crystal	case	theory	remark	binding energy Eb of the molybdenum 3d5/2 level with respect to the Fermi energy after calibration to one experimental line [eV]	EB(Mo 3d5/2) − EB(substrate Mo 3d5/2) [eV]
O(2×1)/Mo(110) with threefold-hollow adsorption at θ_O = 0.5	surface Mo atom (bonded to 2 O and 10 Mo, and to N of the adsorbate; 1.1 Å below the adsorbate-free surface's top heavy atom) beside intact adsorbed Sn(NMe2)4, coverage 0.89 per nm²	PBEsol ΔSCF on r2SCAN+rVV10 geometries	its lab check passed, but had no case like this	228.32	0.42